Simulation summary

When the second intermediate in the aqueous cleavage of the In-O bond of In(OH)2(H2O)-OZn(OH)(H2O)2 (a cluster model of an oxide of In, Ga, Zn or Sn, such as IGZO or ITO) by oxalic acid (3 further explicit waters, etchant at 1 mol/L, a path on which the metal first binds the new group; at this point: with the bond whole and a new group other than water on the metal) is calculated with ωB97M-V/SMD//B3LYP-D4, the WBI of the In–O bond to the leaving group is 0.38, the IAO partial charge of the central In is 1.56 e and the leaving O atom charge (IAO) is -0.98 e.
When the third transition state (TS3) on the pathway in which HF2⁻ attacks InF2(H2O)-OIn(OH)2(H2O) (a cluster representing In2O3) in water and cleaves its In–O bond (3 further explicit waters, etchant at 1 mol/L, a path on which the metal first binds the new group; at this point: In-O breaks) is calculated with ωB97M-V/SMD//B3LYP-D4, the WBI of the In–O bond to the leaving group is 0.06, the IAO partial charge of the central In is 1.67 e and the leaving O atom charge (IAO) is -0.93 e.